First-principles data

compound & symmetry & functional & remark & result \\
\hline
AlSiO$_3$ & P$\bar{3}$1m, trigonal & MS-PBEl & - & volume 10.9 Å³ per atom \\
CsZnScF$_6$ & P312, trigonal & DFT (r2SCAN) & without LO-TO splitting & highest zone-center phonon 490 cm⁻¹ \\